{"formula": "P-site-doped InP (F-43m) with 6.1×10²⁰ Se atoms per cm³ (3.12% of that sublattice)", "case": "periodically arranged neutral impurities, cell dimensions from r2SCAN+rVV10 for the undoped crystal, no spin-orbit interaction", "xc": "TASK on r2SCAN geometries", "remark": "not checked against measurements", "shift of the valence band edge on doping (aligned at the host's cores) [eV]": -0.061, "spectral weight kept by the valence band edge [%]": 99, "share of the valence band edge on Se [%]": 1.5, "shift of the conduction band edge on doping (aligned at the host's cores) [eV]": -0.100, "spectral weight kept by the conduction band edge [%]": 97, "share of the conduction band edge on Se [%]": 2.0}
{"formula": "niobium trialuminide (Al3Nb)", "sg": "I4/mmm", "case": "Cu-on-Nb substitution, TiAl3 prototype, Pearson symbol tI8", "xc": "RPBE", "remark": "not checked against measurements", "formation energy relative to that of Cu's most stable site (extreme Al-rich limit, where a native defect costs no energy) [eV]": 0.00, "formation energy relative to that of Cu's most stable site (extreme Nb-rich limit, where a native defect costs no energy) [eV]": 2.83, "formation energy relative to that of Cu's most stable site (chemical potentials midway between their two extremes) [eV]": 0.92}